Task: estimate the r2SCAN+rVV10 result for (Y, V)-codoped t-Hf0.5Zr0.5O2 (P42/nmc) with dopants on 9.38% and 9.38% of cation sites, respectively (stress-free, one quasi-random Hf13Zr13Y3V3O64 cell).
Answer: effective coordination number of V 4.0, mean bond length of V 1.756 Å, effective coordination number of O 2.9 and mean bond length of O 2.067 Å